Computed values

Calculations on an O atom (bonded to 2 Ga and 1 Zn; 3.17 Å from the defect) at an O vacancy holding one H (charge -1; as H on metal; the missing O was bonded to 2 Ga and 1 Zn; nearest metals Zn at 1.7 Å, Ga at 1.7 Å, Ga at 2.1 Å, Zn at 3.4 Å and Ga at 3.5 Å) in amorphous ternary oxide containing gallium and zinc in a mole ratio of 1 to 1 with LAK on r²SCAN geometries (remark: such values missed their lab check; a learned potential made the glass; metals trap two of the electrons) yield a ¹⁷O quadrupole coupling constant (C_Q) of 5.14 MHz.